Computed values

crystal & space group & case & functional & remark & result \\
\hline
RhNaF6 & Fm-3m & O_F defect, with 16.7% oxygen & v2-sregTM & doubtful: the average over energy may be far from the value at the Fermi level itself, and can even change the other way & DOS within ~0.4 eV of E$_{F}$ 0.247 states/eV per atom \\
Fe$_{5}$Mn$_{3}$ & Pmm2 & - & PBEsol & doubtful & bulk elastic modulus 289 GPa \\
InGa2P2Sb & Cm & - & r²SCAN & - & hole eff. mass (directional harmonic avg.) 0.141 m₀ \\
Cu$_{2}$Pt$_{7}$Ba$_{3}$ & R$\bar{3}$m & neutral antisite Pt on the Cu sublattice, 36-atom cell & HSE06 & - & DOS within ~0.4 eV of E$_{F}$ 0.318 states/eV per atom \\
AlY$_{3}$O$_{6}$ & R$\bar{3}$ & neutral Y self-interstitial, 40-atom cell, from the pure elements & HSE06 & doubtful: it includes the strain energy of another functional's geometry & defect formation energy 5.59 eV \\
Sc2InAl3N6 & Pmm2 & Zn substituting for Al (site 3 of 3), 1 in 12 & PBEsol & - & substitution energy 3.99 eV \\
hexagonal Hg$_{2}$NBr & - & substitutional Se on the Br site (6-fold site), 1 in 8 & MS-PBEl & - & net magnetic moment of the simulation cell (spin only) 1 μ_B; maximum local spin moment 0.490 μ_B \\
PtTiZr$_{2}$Si$_{4}$ & Pm & neutral antisite Zr on the Ti sublattice, 32-atom cell, from the pure elements & r²SCAN & - & defect formation energy 0.06 eV \\
ZrB$_{2}$ & - & thin (10$\bar{1}$1)-oriented layer, about 13 Å thick, with Hf for the outermost Zr & v2-sregTM & - & DOS within ~0.2 eV of E$_{F}$ 0.203 states/eV per atom \\
half-Heusler RhZrSb & - & substitutional Pb on the Sb site, 25% Pb & HSE06 & - & theoretical energy separation between the highest filled and lowest empty states 0.000 eV \\
CaMgBi & I4/mmm & (100) surface, 9.0 Å film & v2-sregTM & - & DOS within ~0.2 eV of E$_{F}$ 0.345 states/eV per atom \\
(10$\bar{1}$0)-oriented Zn$_{2}$Ni$_{3}$Zr surface & P$\bar{3}$m1 & 10.8 Å film & r2SCAN+rVV10 & - & surface energy 2.18 J m-2 \\